Task: estimate the PET-MAD-S 1.6 (machine-learned potential) result for Au4CaP2 (R-3m).
Answer: GH 19.48 GPa, polycrystalline Young's modulus (Hill) 54.20 GPa, elastic constant C11 134.6 GPa, elastic constant C12 96.78 GPa, elastic constant C13 53.20 GPa and elastic constant C33 99.62 GPa

Task: estimate the SevenNet-l3i5 (machine-learned potential) result for ordered In0.625Ga0.375As (Pm).
Answer: GH 24.15 GPa, polycrystalline Young's modulus (Hill) 62.59 GPa, energy difference ΔE with respect to the Pmm2 arrangement having 38% dissimilar-atom pairs 4.636 meV atom⁻¹, ν_VRH 0.296, theoretical Vickers hardness (Hv, empirical model) 3.647 GPa and isotropic aggregate VP 3.992 km/s

Q: What does PBEsol give for F6MnTc (Fm-3m) (spins ferromagnetic)?
A: The GH is 28.09 GPa, the polycrystalline Young's modulus (Hill) is 75.58 GPa, the elastic constant C11 is 179.6 GPa, the elastic constant C12 is 32.55 GPa, the elastic constant C44 is 12.79 GPa and the maximum local spin moment is 4.475 μ_B.

Task: estimate the MACE-MPA-0+D3(BJ) (machine-learned potential) result for YAgSeTe (R-3m).
Answer: GH 12.71 GPa, polycrystalline Young's modulus (Hill) 35.40 GPa, elastic constant C11 70.86 GPa, elastic constant C12 54.47 GPa, elastic constant C13 42.28 GPa and elastic constant C33 76.08 GPa